wurtzite GaN containing 4.17 at.% erbium relative to total cations, relaxed lattice parameters and positions (zero stress), one Ga46Er2N48 SQS, no configurational averaging by DFT (LDA) (remark: not checked against measurements) => cell parameter a 3.176 angstrom, lattice parameter c 5.162 angstrom